DFT results

[r²SCAN+rVV10] α-cristobalite SiO₂(101) surface with a coverage of 4.9 Cl/nm², etch step (*O)SiCl3 + HCl(g) + H2O(g) → *OH + H2O(g) + SiCl4(g) (HCl breaking the last Si-O back bond, with H2O as the proton's relay; once the site has reacted with 2 HCl), 1.63 nm² supercell: vacuum-aligned HOMO level of the starting slab = -8.27 eV, vacuum-referenced lowest unoccupied eigenvalue of the slab prior to the step = -1.70 eV, slab HOMO energy vs. vacuum after reaction, with any gas-phase product removed = -8.52 eV, bottom of the slab's unoccupied states relative to vacuum at the end of the step, with any evolved gas removed = -1.75 eV